DFT results

Formula, Symmetry, Case, Theory, Strain energy [meV atom⁻¹], τ [GPa]
rock-salt PbSe, "Fm-3m, #225", +1.5% shear strain between [110] and [001], MACE-MPA-0 (machine-learned potential), 0.304, 0.215